Ba4US6 in R-3c was studied in r2SCAN+rVV10, where its mean Bader effective charge Q_B of Ba equals 1.48 e, its mean Bader effective charge Q_B of U equals 2.05 e and its mean Bader effective charge Q_B of S equals -1.33 e.
Within r2SCAN+rVV10, TlNpCl6 in P-31c is found to have a volume per atom of 30.9 Å³ per atom.
Ni4BP in C2/c was studied in HSE06, where its computed energy band gap equals 0.00 eV.
ScFe2SiC in Cmcm was studied in r2SCAN (remark: metallic, and in good metals electrons carry most of the heat), where its ratio of bulk modulus to shear modulus equals 2.00, its longitudinal sound velocity equals 6.98 km s⁻¹, its transverse sound velocity equals 3.82 km s⁻¹, its mean sound speed equals 4.26 km s⁻¹, its Debye temperature equals 548 K and its glass limit of κ_lat equals 1.5 W/(m·K).